Simulation summary

Task: estimate the r2SCAN+rVV10 result for a surface Si atom (bonded to H and 2 Si, and to F of the adsorbate; 1.5 Å below the adsorbate-free surface's top heavy atom) beside reacted SF6 (split into F4S (with no bond to the surface) and 2 × F (on Si)) on OH/H-terminated Si(100)-(2×1) (one of each per dimer, all OH on the same side of the dimer row) (areal coverage of 0.85 per square nanometer) (remark: other products may be lower).
Answer: length of the Si–H bond 1.49 Å, Si–Si bond length 2.35 Å and interatomic distance of the Si-F bond (substrate to adsorbate) 1.61 Å